Calculations on YAlN₂ (P3m1) (+2% biaxial strain in the (0001) plane, other dimensions held) with PBEsol yield a calculated band gap of 1.69 eV. Calculations on AlBN₂ (Cm) (+0.5% biaxial strain in the (001) plane) with LDA yield a cell volume per atom of 8.9 Å³/atom. Calculations on CoNiSn2 (P4/mmm) with PBEsol yield a ρ of 9.711 g/cm^3, an average nearest-neighbor distance of 2.696 Å, a lattice parameter a of 3.125 Å, a c lattice constant of 6.218 Å and a ⟨d⟩ from the Sn site to its 14 NNs of 2.881 Å. Calculations on LiGa₂ (Fm-3m) with PET-MAD-S 1.6 (machine-learned potential) yield a lowest optical phonon frequency at Γ (imaginary shown as negative) of 103.8 cm⁻¹.